Simulation summary

the gas-phase dissociative ionization e⁻ + Ir(chd) → Ir⁺ + chd + 2 e⁻, chd: 1,3-cyclohexadiene / ωB97M-V//ωB97X-D3(BJ) (remark: not checked against measurements; includes a large, rough spin-orbit shift; a ground state's spin is unsure) / thermodynamic threshold energy at 0 K: 10.94 eV
alpha-GaN, point defect O_{i}, charge state -2 / r2SCAN (remark: such values missed their lab check, which had only other elements) / initial-state chemical shift of the Ga 2p binding energy with respect to the defect-free host, averaged over 3 atoms located 1.9 Å from the center of the defect: -1.40 eV / initial-state chemical shift of the Ga 2p binding energy with respect to the defect-free host, averaged over 3 atoms located 2.5 Å from the center of the defect: -0.83 eV / initial-state chemical shift of the Ga 2p binding energy with respect to the defect-free host, averaged over 3 atoms located 3.8 Å from the center of the defect: -0.81 eV
tetragonal Ta3Ru5B2 [P4/mbm, No. 127], relaxed using the r2SCAN functional / LAK / average Fermi velocity: 5.90 ×10⁵ m/s
bare Ru(0001) slab, reaction [C2H5O]* + RuCp2 → C5H5* + [C2H5O]Ru(C5H5) (RuCp2 = bis(cyclopentadienyl)ruthenium) at a full inhibitor layer of ethanol (bound by EtOH → C2H5O* + ½ H2; 5.7 per nm²), less one molecule per cell,, slab cell with a surface area of 1.57 nm² / optB88-vdW//r²SCAN+rVV10 (remark: not checked against measurements; the separated products may be too high) / ΔE_rxn (separated reactants → separated products): 1.44 eV
gas-phase ligand-exchange reaction SiBr4 + Si2H6 → SiHBr3 + SiH3SiH2Br / ωB97M-V//ωB97X-D3(BJ) (remark: not checked against measurements) / activation enthalpy at 298 K relative to the separated reactants on the singlet surface: 174.2 kJ mol⁻¹
layer of I adatoms on the Si-terminated (110) surface of Mo3Si, lateral cell area: 1.35 nm² / optB88-vdW//rev-vdW-DF2 (remark: not checked against measurements; lies above a mixture of thinner and denser layers in rev-vdW-DF2) / integral formation energy per adsorbate at 2.2 nm⁻², referred to gaseous I2: -1.47 eV / integral formation energy per adsorbate at 3.0 nm⁻², referred to gaseous I2: -1.47 eV / integral formation energy per adsorbate at 3.7 nm⁻², referred to gaseous I2: -1.49 eV
amorphous In-Ga oxide (In:Ga = 1:2), O atom (bonded to 3 In and 1 Ga at 1.94 to 2.27 Å), defect-free, quenched sample 2 / HSE06 on r²SCAN geometries (remark: such values missed their lab check; a learned potential made the glass) / C_Q (e²qQ/h) of ¹⁷O: -2.25 MHz
free-standing (011) slab of polar orthorhombic (Pca21) ZrO2 with 8 cation layers, polar along c, each face carrying 2 × 2 F in place of 2 O per 38 Å² / r²SCAN+rVV10 (remark: not checked against measurements; it may have no barrier to the lower form; only metastable) / vacuum level on the side the polarization points toward minus that on the opposite side: -1.45 eV
cubic W [Im-3m, No. 229], Na diffusing by the vacancy mechanism, W-site substitutional–vacancy pair, vacancy also on the W site / optB86b-vdW on r²SCAN geometries (remark: not checked against measurements) / Em (3D): 1.71 eV / peak energy of the highest impurity–vacancy exchange step, measured from the most strongly bound impurity–vacancy pair: 0.41 eV / solute–vacancy binding enthalpy at 0 K (positive when the pair is bound): 0.24 eV
amorphous In-Ga-Zn oxide (In:Ga:Zn = 3:1:2), O atom (bonded to 2 In, 1 Ga and 1 Zn; 2.67 Å from the defect) at an O vacancy holding two H (charge 0; as two H on metals; the missing O was bonded to 2 In and 1 Ga; nearest metals In at 1.8 Å, Ga at 2.1 Å, In at 2.4 Å, Ga at 3.1 Å and Zn at 3.4 Å) / HSE06 on r²SCAN geometries (remark: such values missed their lab check; a learned potential made the glass; includes a lasting rearrangement of the glass) / C_Q (e²qQ/h) of ¹⁷O: -2.28 MHz
monoclinic HfO2(-111) hydroxylated to 2.3 bridged and 2.3 terminal OH groups/nm², surface Hf atom (bonded to 6 O, and to Cl of the adsorbate; 1.6 Å below the adsorbate-free surface's top heavy atom) beside intact adsorbed SiMe3Cl, surface coverage 0.76 nm⁻² / PBEsol ΔSCF on r²SCAN+rVV10 geometries (remark: its lab check passed, but had no case like this; its calibration, in a metal, may not carry over; at best metastable, as a reacted form is lower; less sure for a transition metal in a compound) / Hf 4f7/2 XPS binding energy referred to the vacuum level of the surface before adsorption and calibrated to a single measured peak: 21.24 eV
amorphous In-Ga oxide (In:Ga = 1:1), O atom (bonded to 1 In and 2 Ga; 3.51 Å from the defect) at an O vacancy (charge 0; the missing O was bonded to 3 In and 1 Ga; nearest metals Ga at 1.8 Å, In at 1.8 Å, In at 2.2 Å, In at 2.5 Å and Ga at 3.3 Å) / r2SCAN (remark: not checked against measurements; a learned potential made the glass; with the core hole its sign may differ) / initial-state O 1s binding energy relative to the average for oxygen in the defect-free film: 0.22 eV / O 1s binding energy shift without final-state effects, relative to the same atom in the absence of the defect: -0.02 eV
Si(110) with a monolayer of H (one on each outermost Si atom), etch step H2O2(g) → H2O (near the surface, with no covalent bond to it) + O (on the site's own Si and its neighbour Si), with the surface's Si-Si parted (the first reaction of H2O2 near the Si-Si back bond of (*Si)(*SiH)2Si(OH)), 1.25 nm² slab model / transition-state theory on HSE06-D3(BJ)//r²SCAN+rVV10 (remark: r2SCAN+rVV10 missed its lab check on barriers; another bond may react more easily) / log10 of the rate of passage through the TS in s⁻¹ per free site from the gas-phase reactant at 1 Torr and 25 °C: -11.6 / log10 of the rate of passage through the TS in s⁻¹ per free site from the gas-phase reactant at 1 Torr and 250 °C: -5.9 / log10 of the rate of passage through the TS in s⁻¹ per free site from the gas-phase reactant at 1 Torr and 600 °C: -2.6 / log₁₀ of the surface reaction rate constant k (s⁻¹) from the adsorbed state at 25 °C: -6.1 / log₁₀ of the surface reaction rate constant k (s⁻¹) from the adsorbed state at 250 °C: 1.8 / log₁₀ of the surface reaction rate constant k (s⁻¹) from the adsorbed state at 600 °C: 6.0
4H-SiC, nearest-neighbor C_{i}–O_{i} pair, 4H polytype, charge +1, Cs symmetry, local vibrational mode: the highest of 4, mainly a stretch of C-C / RPBE at r²SCAN's lattice / harmonic frequency: 1418 cm⁻¹
gaseous Mo(OSi(OSiH3)3)Cl4F / ωB97X-D3(BJ) / electric dipole moment: 3.18 D
CH3CH(CH3)NCHCHNC(CH3)CH3(ads) → CH3CH(CH3)NCHCHNC(CH2)CH3(ads) + H(ads) on NiAl(110) with mixed Al/Ni termination / RPBE//rev-vdW-DF2 (remark: not checked against measurements) / ΔE of reaction with adsorbates at infinite separation: 0.61 eV